DFT results

Compound & Symmetry & System & Theory & Volume [Å³/atom] \\
\hline
tetragonal ordered AlP$_{0.5}$As$_{0.5}$ & P$\bar{4}$m2, tetragonal & P = 4 GPa & PBEsol & 20.7 \\
monoclinic Ba$_{3}$SrMg$_{2}$S$_{6}$ & Cm, monoclinic & - & PBEsol & 26.4 \\